Simulation summary

At the optB88-vdW//rev-vdW-DF2 level, the reaction HCOOH* → HCO* + OH* on Rh(111) precovered with 1.9 (MeCp) per nm² (1.57 nm² cell) (remark: not checked against measurements) shows a reaction energy relative to isolated adsorbed species, without coadsorbate interactions of -0.19 eV. At the r2SCAN+rVV10//rev-vdW-DF2 level, the step ZrI4* + AlI2* → AlI3* + ZrI3* on ZrAl3(110) (D0_23 structure, Al-terminated) (remark: this method puts whole depositions too far uphill) shows a reaction energy relative to isolated adsorbed species, without coadsorbate interactions of 0.41 eV.